First-principles data

Task: estimate the r2SCAN+rVV10 result for orthorhombic Zn₂PoO₃Br₂ (Pccn).
Answer: total (electronic + ionic) dielectric constant 11.9

Task: estimate the r2SCAN+rVV10 result for Ra2SrI6 (I4/mmm).
Answer: total (electronic + ionic) dielectric constant 8.0